tetragonal MgPtPd2 [P4/mmm, #123] was studied in PBEsol (remark: doubtful), where its mean Fermi velocity equals 3.530 10⁵ m/s.